* monoclinic carbon tetrafluoride [No. 15]: r2SCAN+rVV10 shifted to the HSE06 gap long-wavelength refractive index 1.34, optical dielectric constant 1.79, index of refraction n for 589 nm light 1.34, birefringence in the long-wavelength limit 0.001, double refraction for 589 nm light 0.001, Abbe's number 170
* monoclinic F3HNa2O5STe [No. 14]: r2SCAN shifted to the HSE06 gap long-wavelength refractive index 1.62, optical dielectric constant 2.62, index of refraction n for 589 nm light 1.64, birefringence in the long-wavelength limit 0.078, double refraction for 589 nm light 0.088, Abbe's number 46